Within GGA-PBEsol, MgZnO2 (space group P-4m2) is found to have a lattice parameter a of 3.252 angstrom, a unit cell dimension c of 4.482 angstrom, a calculated density of 4.264 g/cm^3 and an avg. NN distance rNN of 1.971 angstrom.

Within r2SCAN+D3(BJ), MgSnO2 (space group P4mm) is found to have a theoretical Eg (direct) of 2.361 eV.

Within GGA-PBE, Mg4Sb2BrCl (space group #10) (remark: doubtful: the cells may differ in a second way, such as a distortion that only some of them made, so their differences needn't come from the stated change) is found to have a calculated density of 2.946 g/cm^3, an avg. NN distance rNN of 2.545 angstrom, a lattice parameter a of 7.774 angstrom, a unit-cell edge length b of 4.492 angstrom, a unit cell dimension c of 7.799 angstrom and a β (conventional cell) of 109.3 °.

ordered Sn0.125Si0.375Ge0.5 (space group #38) (strained +2.4% in shear between [100] and [001]) was studied in revTPSS, where its theoretical band gap Eg equals 0.00 eV.